Simulation summary

GGA-PBEsol gives NbFe3Ga2 (P-3m1) a magnetization M of 0.1 μB/atom.
GGA-PBEsol gives BaSr2Fe2SnO9 (P-3m1) a magnetization M of 0.5 μB/atom.
rMS-RPBEl predicts that a (100)-oriented CoPdNi2 surface (I-4m2) (thickness t = 3.6 Å) has a magnetization M of 1.0 μB/atom.
r²SCAN predicts that a (111)-oriented nickel surface (thickness t = 10.0 Å) has a magnetization M of 0.7 μB/atom.
r²SCAN predicts that a (0001)-oriented Ti3In2 surface (R-3m) (thickness t = 9.8 Å) has a magnetization M of 0.5 μB/atom.
r²SCAN predicts that a (100)-oriented CoPt2Ni surface (I4/mmm) (thickness t = 3.8 Å) has a magnetization M of 1.0 μB/atom.
HSE gives UCuC2 (P4/nmm) a magnetization M of 0.3 μB/atom.
GGA-PBEsol gives a (10-10)-oriented Ti2FeAl3 surface (P6_3/mmc) (thickness t = 8.7 Å) a magnetization M of 0.1 μB/atom.